crystal  space group  functional  bulk modulus [GPa]
ZrAsTe  Immm  r2SCAN meta-GGA  69
NbAu  #59  r2SCAN meta-GGA  190
SnHgK₂Te₄  I4̄2m  r2SCAN meta-GGA  18
Li2(BF4)F  I41/amd  r2SCAN+rVV10  56
Ba$_3$Nb$_2$O$_2$(PO$_4$)$_4$  #2  r2SCAN+rVV10  50
Ca$_2$PbSnTe$_4$  #123  r2SCAN meta-GGA  42
RbFeIO$_6$  #149  r2SCAN+U  52
SrSi$_7$P$_{10}$  #1  r2SCAN meta-GGA  58
C14 Laves phase TaFe$_2$  -  r2SCAN meta-GGA  194
BaMo4Sb2O16  C2/c  r2SCAN+rVV10  34
Fe$_2$Co$_3$Al  #164  DFT (PBEsol)  206
Sc$_5$GeS$_4$  #87  r2SCAN meta-GGA  98
Ga$_2$GeTe  #122  r2SCAN+rVV10  56
CuAg$_5$  #123  r2SCAN meta-GGA  110
Pr$_2$IrSi$_3$  #191  r2SCAN meta-GGA  108
lithium nickel silicate  #31  r2SCAN+U  100